DFT results

r2SCAN+rVV10 gives the reaction Y-O-H* + Sn(NMe2)4 → Y-O-Sn(NMe2)3* + HNMe2 (next cycle's ligand exchange; following O-H* + YCp3 → O-Y(C5H5)2* + CpH and then O-Y(C5H5)2* + H2O → O-Y(C5H5)(OH)* + CpH and then O-Y(C5H5)(OH)* + H2O → O-Y(OH)2* + CpH; the grafted Y is bonded to three O and one OH of the surface) on α-cristobalite SiO$_2$(101) surface with 4.9 single silanol groups/nm² (1.63 nm² surface cell) (remark: this method missed its lab check on barriers; a barrierless path may exist; a surface group had already gained or lost an atom, unlike in the equation; the starting fragment isn't quite the equation's) a reaction barrier with respect to the adsorbed initial state of 0.34 eV, an energy of the transition state with respect to the infinitely separated reactants of -1.61 eV, a reverse activation energy relative to the adsorbed products of 1.16 eV and an overall energy barrier including desorption (largest rise from any state to a subsequent one) of 1.12 eV.